Calculated properties

## wurtzite AlN in No. 186, C_N-C_N complex, charge +3, spin 1/2, about Cs symmetry, nucleus: N with 4 Al at 1.85 to 1.90 Å, 3.33 Å from the atom with the most spin
r²SCAN on HSE06 geometries results
remark: in a test radical the isotropic part was over 25% off the all-electron value
isotropic ¹⁴N hyperfine coupling a: 5.35 MHz
axial ¹⁴N hyperfine coupling b (A∥ = a + 2b): 1.43 MHz

## wurtzite GaN in No. 186, point defect Pd_Ga, charge -1, spin 1, about Cs symmetry, nucleus: N with 3 Ga at 1.87 to 1.91 Å and 1 Pd at 2.15 Å, 2.15 Å from the atom with the most spin, mean of 2 alike
PBEsol on HSE06 geometries results
isotropic ¹⁴N hyperfine coupling a: 3.42 MHz
axial ¹⁴N hyperfine coupling b (A∥ = a + 2b): 2.32 MHz
quadrupole coupling eQVzz/h of ¹⁴N: -0.84 MHz
net spin on the atom (in its Voronoi cell): 0.129 electrons